DFT results

InLiSiTe4 (space group #17); r2SCAN+rVV10; density ρ 4.76 g cm⁻³; energy above the convex hull of competing phases 20 meV per atom; cohesion energy 3.18 eV atom⁻¹
BrFMg4N2OSe5Y4 (space group #2); r2SCAN+rVV10; density ρ 4.78 g cm⁻³; cohesion energy 5.12 eV atom⁻¹